At the r²SCAN, harmonic level, SrCaSi [Pnma] shows a mean force constant of Sr (r2SCAN) of 51 N/m.